Computed values

r2SCAN meta-GGA predicts that ytterbium(II) hydride (YbH2) (space group Fm-3m) has an Yb 5d PDOS per atom integrated over occupied states of 1.7, an Yb 5d-band center vs. E_F (occupied states) of -4.01 eV, an Yb 4f PDOS per atom integrated over occupied states of 13.7, an Yb 4f-band center vs. E_F (occupied states) of -0.59 eV, a H 1s PDOS per atom integrated over occupied states of 1.1 and a H 1s-band center vs. E_F (occupied states) of -4.68 eV.
r2SCAN meta-GGA predicts that Zn5Au3 (space group C2/m) has an Au 5d PDOS per atom integrated over occupied states of 9.8, an Au 5d-band center vs. E_F (occupied states) of -5.41 eV, a Zn 3d PDOS per atom integrated over occupied states of 10 and a Zn 3d-band center vs. E_F (occupied states) of -7.89 eV.
r2SCAN meta-GGA predicts that Ga2Ni2Ge (space group P-3m1) has a Ge 4s PDOS per atom integrated over occupied states of 1.4, a Ge 4s-band center vs. E_F (occupied states) of -9.74 eV, a Ge 4p PDOS per atom integrated over occupied states of 2.8 and a Ge 4p-band center vs. E_F (occupied states) of -4.85 eV.
r2SCAN meta-GGA gives Ga2CuY2 (space group P4/mbm) a Ga 4p PDOS per atom integrated over occupied states of 2.4 and a Ga 4p-band center vs. E_F (occupied states) of -1.99 eV.
r2SCAN meta-GGA gives Sn2CoLa (space group Pnma) a Sn 5s PDOS per atom integrated over occupied states of 1.4, a Sn 5s-band center vs. E_F (occupied states) of -7.56 eV, a Sn 5p PDOS per atom integrated over occupied states of 2.8 and a Sn 5p-band center vs. E_F (occupied states) of -2.65 eV.
r2SCAN+rVV10 gives C28H18Eu2N4O16S2 (space group P-1) a N 2p PDOS per atom integrated over occupied states of 3.7, a N 2p-band center vs. E_F (occupied states) of -5.22 eV, a H 1s PDOS per atom integrated over occupied states of 0.6, a H 1s-band center vs. E_F (occupied states) of -6.56 eV, a Eu 5d PDOS per atom integrated over occupied states of 1.1 and a Eu 5d-band center vs. E_F (occupied states) of -4.43 eV.
r2SCAN meta-GGA gives SnAl2Ru3 (space group P4/mmm) a Ru 4d PDOS per atom integrated over occupied states of 7.6, a Ru 4d-band center vs. E_F (occupied states) of -2.09 eV, an Al 3p PDOS per atom integrated over occupied states of 2.0, an Al 3p-band center vs. E_F (occupied states) of -3.66 eV, a Sn 5s PDOS per atom integrated over occupied states of 1.1 and a Sn 5s-band center vs. E_F (occupied states) of -8.90 eV.
r2SCAN+U gives steedeite (Mn2NaH2Si3BO11) a B 2p PDOS per atom integrated over occupied states of 1.0, a centre of gravity of the occupied B 2p states with respect to the top of the valence band of -7.13 eV, an O 2p PDOS per atom integrated over occupied states of 5.1 and a centre of gravity of the occupied O 2p states with respect to the top of the valence band of -4.43 eV.
r2SCAN meta-GGA predicts that LaBa5Si6 (space group Pnma) has a Ba 5p PDOS per atom integrated over occupied states of 6.0, a Ba 5p-band center vs. E_F (occupied states) of -14.14 eV, a La 5d PDOS per atom integrated over occupied states of 2.4, a La 5d-band center vs. E_F (occupied states) of -2.54 eV, a La 4f PDOS per atom integrated over occupied states of 0.2 and a La 4f-band center vs. E_F (occupied states) of -1.75 eV.
r2SCAN meta-GGA predicts that Sc10RuPd3 (space group P63/mmc) has a Sc 3d PDOS per atom integrated over occupied states of 1.8, a Sc 3d-band center vs. E_F (occupied states) of -1.31 eV, a Ru 4d PDOS per atom integrated over occupied states of 7.7, a Ru 4d-band center vs. E_F (occupied states) of -2.56 eV, a Pd 4d PDOS per atom integrated over occupied states of 9.3 and a Pd 4d-band center vs. E_F (occupied states) of -3.37 eV.
r2SCAN meta-GGA gives ZrHfCa2N4 (space group P2/m) a Hf 5d PDOS per atom integrated over occupied states of 2.0, a centre of gravity of the occupied Hf 5d states with respect to the top of the valence band of -2.87 eV, a Zr 4d PDOS per atom integrated over occupied states of 2.1, a centre of gravity of the occupied Zr 4d states with respect to the top of the valence band of -2.87 eV, a N 2p PDOS per atom integrated over occupied states of 4.4 and a centre of gravity of the occupied N 2p states with respect to the top of the valence band of -2.23 eV.
r2SCAN meta-GGA predicts that AgPdAs2O7 (space group C2) has an As 4p PDOS per atom integrated over occupied states of 1.2, a centre of gravity of the occupied As 4p states with respect to the top of the valence band of -6.21 eV, an O 2p PDOS per atom integrated over occupied states of 4.9 and a centre of gravity of the occupied O 2p states with respect to the top of the valence band of -4.10 eV.